We ran r2SCAN meta-GGA on interfacial Mn in the Rh(111)/Si3N4(0001) coincidence interface (beta polymorph of Si3N4) (one solute per 1.56 nm² of interface, lattice-matched at 25:3 surface cells with a 30° twist, mismatch strain of 2% and 2% taken up by Si3N4) (remark: not checked against measurements; an idealized interface, with no sites tried inside the Si3N4; the host has moments that may be an artifact) and found that its E_seg^FS, solute from a bulk substitutional site in Rh to the Rh fracture surface (negative = binding) is -0.27 eV.
When ruthenium at the Σ3 (112)[1-10] symmetric tilt grain boundary in fcc rhodium (areal solute density 1/0.71 nm⁻²) is calculated with r2SCAN meta-GGA (remark: not checked against measurements), the surface segregation energy from a substitutional site in bulk Rh, solute at its most stable site on either fracture surface (negative if bound) is -0.05 eV.
We ran r2SCAN meta-GGA on P at the coincidence interface of Rh(111) with N-terminated WC-type TaN(0001) (one solute atom per 1.00 nm², matched at 16:13 surface cells, rotated by 13.9°, TaN strained by 1.5% and 1.5%) (remark: not checked against measurements; an idealized interface, with no sites tried inside the TaN; the host has moments that may be an artifact; the fracture surfaces are metastable) and found that its surface segregation energy E_seg^surf relative to substitution in bulk Rh, solute on the TaN fracture surface (negative if bound) is -0.85 eV.
When Ti at the coincidence interface of Rh(111) with Si-terminated 3C-SiC(111) (one solute atom per 0.75 nm², matched at 4:3 surface cells, rotated by 30°, SiC strained by 0.7% and 0.7%) is calculated with r2SCAN meta-GGA (remark: not checked against measurements; an idealized interface, with no sites tried inside the SiC; the conductor would break within itself first), the E_seg^FS, solute from a bulk substitutional site in Rh to the Rh fracture surface (negative = binding) is -0.43 eV.
We ran r2SCAN meta-GGA on Si at the coherent interface of Rh(111) with Ru(0001) (one solute atom per 0.75 nm², matched at 1:1 surface cells, rotated by 0°, Ru strained by -0.6% and -0.6%) (remark: not checked against measurements; an idealized interface, with no sites tried inside the Ru; the host has moments that may be an artifact; the conductor would break within itself first) and found that its energy change on moving the solute from a substitutional site in bulk rhodium to the ruthenium fracture surface (negative if bound) is 0.45 eV.
We ran r2SCAN meta-GGA on Al at the Rh(111)/TiN(111) coincidence interface with Ti-terminated TiN (one solute per 1.00 nm² of interface, lattice-matched at 16:13 surface cells with a 13.9° twist, mismatch strain of -0.4% and -0.4% taken up by TiN) (remark: not checked against measurements; an idealized interface, with no sites tried inside the TiN; the conductor would break within itself first) and found that its E_seg^FS, solute from a bulk substitutional site in Rh to the Rh fracture surface (negative = binding) is -0.31 eV.
We ran r2SCAN meta-GGA on tantalum at the coincidence-lattice interface of rhodium (111) with the oxygen-terminated (0001) face of α-quartz SiO2 (one solute per 0.81 nm² of interface, lattice-matched at 13:4 surface cells with a 13.9° twist, mismatch strain of -1.5% and -1.5% taken up by SiO2) (remark: not checked against measurements; an idealized interface, with no sites tried inside the SiO2; the host has moments that may be an artifact; the fracture surfaces are metastable; the bare oxygen-rich face may have a lower form) and found that its E_seg^FS, solute from a bulk substitutional site in Rh to the Rh fracture surface (negative = binding) is -0.06 eV.